According to r2SCAN, a neutral native phosphorus interstitial (Pᵢ) in Ru₂BaAsP in I4mm (25-atom cell, from the pure elements) has a formation energy of 0.60 eV.
At the SevenNet-l3i5 (machine-learned potential) level, a neutral vacancy on the aluminum sublattice (V_Al) (14-fold site) in Al₃CuPd₂ in P3̄m1 (36-atom cell, from the pure elements) shows a formation energy of 1.04 eV.
At the r2SCAN level, neutral titanium on the molybdenum site (Ti_Mo) (site 2 of 3) in Mo₃TiHf₂N₆ in P1 (36-atom cell, from the pure elements) shows a formation energy of -2.25 eV.
According to r2SCAN-L, a neutral H interstitial in Pd4AuAl in C2/m (36-atom cell, from the pure elements) (remark: doubtful: it includes the strain energy of another functional's geometry) has a formation energy of 0.30 eV.